Simulation summary

Crystal; Symmetry; System; Functional; Remark; N-Ge bond distance at the defect site [Å]
monoclinic zirconium(IV) oxide; -; N–Ge complex (N_O–Ge_Zr), net charge -1, oxygen site of coordination number 4, defect symmetry C1; RPBE at r2SCAN's lattice; -; 1.918
cubic Y2O3; Ia-3; Ge on Y's site next to N on O's site, charge 0, C1 symmetry; RPBE at r2SCAN's lattice; the defect has a further local mode, which wasn't calculated; 1.839